Calculated properties

Task: estimate the LDA result for bcc Si (Im-3m).
Answer: density of states N(E) averaged over approximately E_F ± 0.4 eV 0.454 states/eV per atom and E − E(Pm-3m) 170.3 meV per atom

Q: What does GGA-PBE give for Co6Ge6Hf (P6/mmm) (-2.4% strain along [1-100], no Poisson relaxation)?
A: The density of states N(E) averaged over approximately E_F ± 0.4 eV is 0.719 states/eV per atom, the total energy per atom referenced to zero strain is 7.766 meV per atom and the longitudinal stress in uniaxial tension (+) or compression (−) is -7.827 GPa.

Q: What does GGA-PBEsol give for InMo6S8 Chevrel phase (-0.75% (0001) biaxial strain) (remark: doubtful)?
A: The density of states N(E) averaged over approximately E_F ± 0.4 eV is 0.526 states/eV per atom.

Task: estimate the PBE+D3(BJ) result for ordered TiS0.4Se1.6 (P-3m1).
Answer: density of states N(E) averaged over approximately E_F ± 0.4 eV 0.315 states/eV per atom